Computed values

1. InCu3O2 (Pmma): MACE-MPA-0 (machine-learned potential) (remark: without LO-TO splitting) highest phonon wavenumber at q = 0 (without LO–TO splitting) 576 cm^-1
2. MgHgZnS3 (P3m1), -2.4% biaxial strain in the (0001) plane, other dimensions held: HSE theoretical band-gap energy 2.07 eV
3. Zr4HfO10 (Immm): r²SCAN lattice parameter a 3.594 Å, b lattice parameter 5.083 Å, lattice constant c 17.97 Å, density 7.114 g/cm^3, average nearest-neighbor distance ⟨dNN⟩ 2.197 Å, shortest Zr–X distance (X in the first shell) 2.202 Å
4. GaAl2Sb2As (Imm2): GGA-PBE volume 27.9 Å^3/atom
5. SnGe3Si12 (R3m), +1.5% biaxial strain in the (0001) plane: r²SCAN out-of-plane strain normal to (0001) -0.550 %
6. Ti3S2Se4, atomically thin sheet: GGA-PBEsol average DOS within approximately ±0.2 eV of the Fermi level 0.274 states/eV per atom
7. Ni2Ag3Cu2Ga (Pmmm), -3% biaxial strain in the (001) plane: vdW-DF-cx (remark: doubtful: it includes the strain energy of another functional's geometry) E(ε) − E(0) -1.025 meV atom⁻¹
8. Ca2Au3Sb3O8 (R32), on the lattice of Sr2Au3Sb3O8: GGA-PBE average DOS within approximately ±0.4 eV of the Fermi level 0.374 states/eV per atom